A freestanding 3.02-nm-thick (0001)-oriented thin film of MoP (space group P-6m2, #187) (19 atomic layers, both faces Mo-terminated, with 5.5 O atoms/nm² adsorbed in an ordered layer on the top face) was studied in RPBE on rescaled r2SCAN geometries, where its density of states at the Fermi level (per atom of the conductor) equals 0.514 states/(eV atom).
a-Ru<sub>36</sub>Si<sub>24</sub>O<sub>40</sub> (melt-quenched) was studied in r2SCAN on PBEsol geometries (remark: its elements have begun to separate, so it may depend on the cell's size; a learned potential made the glass), where its density of states at the Fermi level equals 0.41 states/(eV atom).